DFT results

compound, symmetry, system, theory, remark, computed band gap [eV], experiment
huntite-type YSc₃B₄O₁₂, -, -, HSE06, -, 6.7, -
CdCl₂, P4̄m2, -, LDA, -, 2.7, "CdCl2 (phase not stated): band gap 6.7 eV (35 K, approximate, onset of interband transition above exciton peak, reflectance)"
α-GeTe, R3m, -, GW (G₀W₀@PBE), -, 0.4, "optical gap 0.8 eV (crystalline, approximate absorption edge, probably Burstein-shifted above the true gap)"
Hf₄CoIr₃Sb₄, P4̄3m, -, GW (G₀W₀@PBEsol), -, 1.4, -
MoCrSb₄, P2/m, (001)-plane biaxial strain: -1%, PBEsol, -, 0.0, -
ordered W₀.₅Mo₀.₅, Cmme, "+1.5% (001) biaxial strain, out-of-plane dimension fixed", PBE, -, 0.0, -
HfZrGe₂O₈, I4̄m2, -, PBE, -, 4.2, -
AlB₄N₃P₂, Cm, -, PBE0@PBE, -, 2.1, -
MnZn₃SeTe₃, Amm2, under an applied pressure of 1 GPa, BLYP, -, 0.4, -
V₃Re₇, P3m1, -, r²SCAN, -, 0.0, "V3Re7 (phase not stated): band gap 0 eV (a metal, no gap)"
YHfRu₂, P4/mmm, -, AM05, -, 0.0, -
TaRu₂IrO₈, Imm2, under an applied pressure of 10 GPa, rSCAN, -, 0.0, -
TiTa2CN2, P-3m1, -, r2SCAN+rVV10, -, 0.0, -
Zr₂S₂SeTe, -, "two-dimensional crystal, with the lattice vectors of Mo₂S₂SeTe", HSE06, -, 0.0, -
HfTiGe2, Cmmm, "+3% uniaxial strain along [010], other dimensions held", PBE, -, 0.0, -
LiNbO3, Pna21, "+2.4% biaxial strain in the (001) plane, other dimensions held", HSE06@PBE, -, 4.9, "unstrained LiNbO3 (R3c): optical gap 3.68 eV (direct, stoichiometric composition)"
AgPO₃, R3m, -, rev-vdW-DF2, -, 1.2, -
Ga₂NP, Cm, -, r²SCAN, -, 0.2, -
InGaAlN₃, P3m1, (0001)-plane biaxial strain: -1.5%, HSE06@PBE, -, 1.8, -
Nd₂FeO₄, I4/mmm, -, PBEsol, -, 0.0, -
B₂NP, Amm2, under an applied pressure of 3 GPa, HSE06@PBE, "doubtful: the k-points may have missed a band edge, or a crossing of bands", 1.6, -
TeBr₂, P4₂/mnm, -, HSE06, -, 1.6, -
Cd₄Zn₂S₃Se₃, P3m1, (0001)-plane biaxial strain: -0.75%, PBE, -, 0.6, -
MgTiO₃, P4mm, -, HSE06, -, 4.7, "MgTiO3 (geikielite, R-3): band gap 3.7 eV"
HfSiO₄, P2, -, PBEsol, -, 4.7, HfSiO4 (amorphous): band gap 6.0 eV
InAlPSb, Pmm2, +2.4% [001] uniaxial strain, HSE06@PBE, -, 0.8, -
RuNi, P4/mmm, +1.5% [100] uniaxial strain, WC, -, 0.0, -
SrFe2HfO6, R3, +1% biaxial strain in the (0001) plane, PBE, -, 0.9, -
NaCl-type LiI, -, (001)-plane biaxial strain: -3%, HSE06@PBE, -, 5.2, "unstrained LiI (NaCl structure, Fm-3m): band gap 6.1 eV"
NbZrTi2O8, Imm2, -, LAK, -, 0.0, -
LaMoP₃, Ama2, under an applied pressure of 2 GPa, HSE06, -, 0.0, -
RuRhCo₂, Cm, "+2% (010) biaxial strain, out-of-plane dimension fixed", PBE, -, 0.0, -